Computed values

r2SCAN+rVV10 gives SiMe3Cl adsorbed on fluorinated β-Ga2O3(010), with 2.9 terminal F and 8.7 bridging F per nm² (0.73 intact molecules per nm²) (remark: the surface is metastable, as it has a lower form; at best metastable, as a reacted form is lower in r2SCAN+rVV10) a Q_Bader(adsorbate), net of 0.18 e and a vacuum-level change caused by the adsorbate of -1.05 eV.
r2SCAN+rVV10 gives atomic H adsorbed on hydroxylated wurtzite ZnO(0001), with 5.6 bridging OH per nm² (coverage 0.92 per nm²) (remark: a self-trapped state could be lower; the gap nearly closes, so it's sensitive to the cell and method; the slab has an unscreened polarization field; a bond of the surface opens) a Q_Bader(adsorbate), net of 0.63 e, a vacuum-level change caused by the adsorbate of 0.02 eV and an absolute net spin population of the adsorbate from Hirshfeld analysis of 0.00 Bohr magnetons.
rev-vdW-DF2 predicts that CHCHCHC(CH)CHC adsorbed on Rh(111) already carrying 3.0 I adatoms per square nanometre (surface cell area 1.01 nm²) has an adsorbate net charge from Bader charge analysis of -0.70 e, an adsorption-induced work function change of -0.33 eV and an ω_max of the adsorbate (harmonic) of 3055 cm^-1.
rev-vdW-DF2 predicts that NbCp adsorbed on Si-terminated NbSi2(10-12) has an adsorbate net charge from Bader charge analysis of 0.70 e, a change in work function due to adsorption of one adsorbate per 1.53 nm² of -0.60 eV and an ω_max of the adsorbate (harmonic) of 3158 cm^-1.